Calculated properties

Crystal	Space group	Functional	Bulk modulus K [GPa]	experimental value
Ag7Pt	Fm-3m	PET-OMAD-S (machine-learned potential)	133	-
I4 Na3 Tl1	No. 65	DFT (LDA)	21	-
Cu2 Ge1 S3 Se1 Sr1	No. 1	DFT-r2SCAN	44	-
Al4 C2 S1 Se1	No. 82	DFT-PBEsol	111	-
zinc silicon nitride	No. 160	DFT (LDA)	198	-
zinc-blende ZnTe	-	AFQMC	49	bulk modulus = 51 GPa (cubic ZnS type, mean cation polyhedral modulus, equals crystal's by symmetry)
Cd3 S1 Te3 Zn1	No. 160	DFT-PBEsol	46	-
LaLuO3	P-6m2	DFT-PBEsol	110	-
Ca2Pb3Bi2O2	P-4m2	vdW-DF-cx	52	-
Bi2 Cs1 Mg2 Na1	No. 99	PET-OMat-S (machine-learned potential)	12	-
Cs4AuAgAs2	C2/m	DFT-PBEsol	18	-
Ag2 Ga1 Sc1 Se4	No. 82	DFT-PBEsol	58	-
Ag1 Rh1 S4 Sn1	No. 74	PET-OMAD-S (machine-learned potential)	87	-
Al1 F6 Na1 Rb2	No. 164	DFT-PBEsol	15	-
Mo3 Ni1	No. 223	HISS	291	-
Au1 Cu3 Sc4	No. 123	DFT-PBEsol	103	-
Cd1 Hf1	No. 129	PET-OMAD-S (machine-learned potential)	83	-
Si6 Ta2 V1	No. 21	PET-OMat-S (machine-learned potential)	180	-
Al6PAs2Sb3	P3m1	PET-OMat-S (machine-learned potential)	58	-
Cd3 S1 Se1 Te1	No. 8	DFT (LDA)	54	-
Al1 Ga1 Ti1	No. 187	DFT-PBEsol	117	-
Ca2 N1 Sb1 Zn1	No. 123	HSE12	71	-
MgTiZn2	Fm-3m	HSE12	87	-
Ga2AlAsSb2	P3m1	DFT-PBEsol	56	-
ordered In$_{0.8}$Ga$_{0.2}$N	No. 160	DFT-PBEsol	142	-
Al4 Co5 Fe2 Mn1	No. 139	MACE-MPA-0 (machine-learned potential)	165	-
Hf2 P1 Se2	No. 166	rVV10	51	-
Mg1 Ni2 O3	No. 12	PET-OMat-S (machine-learned potential)	168	-
Cu1 Rh2 Ti1	No. 123	DFT-PBEsol	227	-
Ba3 Li2 Zn1	No. 123	PET-OMAD-S (machine-learned potential)	13	-
Ge1 O7 Sc2 Ti1	No. 8	DFT-r2SCAN	149	-
Ag1 Ga1 Pd1 Pt1	No. 139	DFT-HSE06	147	-